Q: What does r2SCAN give for the (010) facet of ordered Ga0.4Al0.6As (#8) (d_slab = 8.0 Å)?
A: The ionization potential is 5.49 eV.

Task: estimate the PBEsol result for the (100) facet of Hf1 O6 Sn1 Sr2 (#87) (d_slab = 8.5 Å).
Answer: ionization potential 6.03 eV

Task: estimate the optB88-vdW result for the (11-20) facet of ordered Ga0.75Al0.25N (#160) (d_slab = 6.3 Å).
Answer: ionization potential 5.87 eV

Q: What does HSE06 give for the (100) facet of Pb2 S3 Sn1 (#44) (d_slab = 8.3 Å)?
A: The ionization potential is 4.93 eV.

Q: What does PBEsol give for the (11-20) facet of ordered Mg0.5Hg0.5I (#166) (d_slab = 6.1 Å)?
A: The ionization potential is 5.78 eV.

Task: estimate the r2SCAN result for the (100) facet of Br5 In1 Na4 (#87) (d_slab = 9.6 Å).
Answer: ionization potential 5.10 eV

Task: estimate the PBEsol result for a P atom occupying a Si lattice site (PSi) in a sheet of carborundum (SiC) (with 2.78% phosphorus).
Answer: ionization potential 3.24 eV

Task: estimate the r2SCAN result for the (11-20) facet of cesium hexafluoroiodate(V) (CsIF6) (#148) (d_slab = 16.2 Å).
Answer: ionization potential 7.66 eV